Computed values

SG4 run on ZrVAu (P4/nmm, tetragonal), under an applied pressure of 2.5 GPa finished: electronic DOS in a window of about ±0.2 eV centered on the Fermi energy = 1.036 states/eV per atom
r²SCAN run on BaAg2HfS4 (I222, orthorhombic) finished: bulk modulus = 38 GPa
r²SCAN run on ScZrTe (P4/nmm, tetragonal) finished: ρph(300 K) in the ab plane = 22.18 micro-ohm cm, c-axis resistivity due to electron-phonon scattering at room temperature = 76.64 micro-ohm cm, λe-ph = 0.424, mean free path le of conduction electrons at room temperature = 6.601 nm
HSE run on Mn2FePb (F-43m, cubic) (remark: not the ground state) finished: computed energy gap = 0.00 eV
HSE run on TiNb3C2N2 (I4/mmm, tetragonal) (remark: doubtful: it includes the strain energy of another functional's geometry) finished: enthalpy of formation = -1.04 eV per atom
PET-OMAD-S (machine-learned potential) run on BaMgAs2 (P-6m2, hexagonal) finished: cell volume per atom = 27.3 Å³ per atom
r2SCAN+D3(BJ)-ATM run on Cs2KMoBrF5 (I4mm, tetragonal), ε_biax = +3% in the (001) plane finished: largest local magnetic moment (spin contribution) = 1.948 μB, E(ε) − E(0) = 6.761 meV per atom, mean in-plane stress (negative in compression) = 1.440 GPa
r²SCAN run on SnGeSSe (R3m, rhombohedral), ε_biax = +4.5% in the (0001) plane finished: cell parameter a = 4.160 angstrom, c-axis length = 20.10 angstrom, calculated density = 5.000 g/cm3, mean NN distance = 2.742 angstrom, minimum distance from Ge to its nearest neighbors = 2.728 angstrom, maximum first-shell Ge–neighbour separation r_max = 3.049 angstrom
r²SCAN run on NaLiIn2Te4 (I-4) finished: minimum optical phonon frequency ω_min at the Γ point (imaginary modes negative) = 37.96 cm⁻¹
SCAN run on GeSb2Se4 (R-3m, rhombohedral) (remark: doubtful: the gap is so narrow that the bands may be inverted) finished: reciprocal of the direction-averaged inverse hole effective mass = 0.191 m0
CAM-B3LYP run on InGaSSe (P3m1, trigonal) finished: computed energy gap = 3.85 eV
GGA-PBEsol run on V7Ge (Pm-3, cubic) finished: minimum optical phonon frequency ω_min at the Γ point (imaginary modes negative) = 147.8 cm⁻¹
OFR2 run on Hf2RuN3 (I4/mmm, tetragonal) finished: electronic DOS in a window of about ±0.2 eV centered on the Fermi energy = 0.287 states/eV per atom
LDA run on Na2TlInF6 (R3, rhombohedral), +3% shear, axes [0001] and [11-20] finished: computed smallest valence-to-conduction band gap at the same k-point = 4.011 eV
GGA-PBEsol run on YTiPt4Al2 (P-6m2) finished: minimum optical phonon frequency ω_min at the Γ point (imaginary modes negative) = 55.92 cm⁻¹, ρph(300 K) in the ab plane = 26.75 micro-ohm cm, c-axis resistivity due to electron-phonon scattering at room temperature = 64.66 micro-ohm cm, λe-ph = 0.426, mean free path le of conduction electrons at room temperature = 4.752 nm
MS0 run on ZnPdAu6 (I4/mmm, tetragonal) finished: cell volume per atom = 16.1 Å³ per atom
HSE run on barium orthostannate (P21/m, monoclinic) finished: calculated density = 5.297 g/cm3, mean NN distance = 2.133 angstrom, cell parameter a = 6.339 angstrom, b = 6.533 angstrom, c-axis length = 7.383 angstrom, β (conventional cell) = 110.3 degrees; vs expt.: Ba2SnO4 (I4/mmm): density 6.4 g/cm³ (nanostructure, experimental, nanocrystalline powder, hydrostatic in toluene)
r²SCAN run on CaZrSb (P4/nmm, tetragonal) finished: cell volume per atom = 26.8 Å³ per atom
GGA-PBEsol run on V3Cr (P4/mmm, tetragonal) (remark: without LO-TO splitting) finished: highest phonon wavenumber at q = 0 (without LO–TO splitting) = 302 cm⁻¹
RPA@r2SCAN run on V2W (C2/m) (remark: doubtful: it includes the strain energy of another functional's geometry) finished: enthalpy of formation = -0.01 eV per atom
PET-MAD-S 1.6 (machine-learned potential) run on YPt2Al (R-3m) finished: C44 = 39.23 GPa, ν_VRH = 0.321, longitudinal sound velocity vl (polycrystalline) = 4.022 km s⁻¹, transverse acoustic velocity vT in polycrystalline form = 2.064 km s⁻¹, Debye temperature from elastic wave velocities = 257.7 K
PBE0 run on Pb4SSe2Te (R3m, rhombohedral), under an applied pressure of 6 GPa finished: minimum optical phonon frequency ω_min at the Γ point (imaginary modes negative) = 44.32 cm⁻¹
PBE0-1/3 run on kesterite-type CZTSe finished: computed smallest valence-to-conduction band gap at the same k-point = 2.198 eV; vs expt.: band gap 1.05 eV (kesterite, direct, at zone centre, diffuse reflectance and transmission)
r2SCAN+rVV10 run on Nb8AsP7 (Cmm2, orthorhombic), under an applied pressure of 3 GPa finished: electronic DOS in a window of about ±0.4 eV centered on the Fermi energy = 0.214 states/eV per atom
HSE06+D3(BJ) run on Sb4S4I3Cl (Cm, monoclinic), same cell size and shape as Sb4Se4I3Cl finished: computed smallest valence-to-conduction band gap at the same k-point = 1.746 eV
PET-OMat-S (machine-learned potential) run on Cr2ZnB (P63/mmc, hexagonal) finished: VRH shear modulus G = 87.93 GPa, polycrystalline Young's modulus (Hill) = 221.4 GPa, C11 = 256.6 GPa, C12 = 83.61 GPa, C13 = 112.2 GPa, C33 = 251.8 GPa
GGA-PBEsol run on Y3AgAl3Si2 (P-62m, hexagonal) finished: resistivity ρ at 300 K = 54.5 micro-ohm cm
MACE-MPA-0 (machine-learned potential) run on Mg2LiAlSe4 (Cm) (remark: without LO-TO splitting) finished: highest phonon wavenumber at q = 0 (without LO–TO splitting) = 386 cm⁻¹
PET-OMAD-S (machine-learned potential) run on ZnCdSn2P3Sb (P1, triclinic) finished: VRH shear modulus G = 27.67 GPa, polycrystalline Young's modulus (Hill) = 71.80 GPa, ν_VRH = 0.297, longitudinal sound velocity vl (polycrystalline) = 4.330 km s⁻¹, transverse acoustic velocity vT in polycrystalline form = 2.325 km s⁻¹, Debye temperature from elastic wave velocities = 262.4 K
HISS run on FePtNi10 (C2/m, monoclinic) finished: electronic DOS in a window of about ±0.4 eV centered on the Fermi energy = 0.183 states/eV per atom, spin polarization ratio near the Fermi energy = 5.76 %, largest local magnetic moment (spin contribution) = 3.490 μB
PET-OMAD-S (machine-learned potential) run on CdHg2S2Se (R3m, rhombohedral) (remark: without LO-TO splitting) finished: highest phonon wavenumber at q = 0 (without LO–TO splitting) = 279 cm⁻¹
GGA-PBEsol run on InAl3AsSb3 (Cm, monoclinic), ε_biax = +3% in the (001) plane finished: E(ε) − E(0) = 14.20 meV per atom, mean in-plane stress (negative in compression) = 2.571 GPa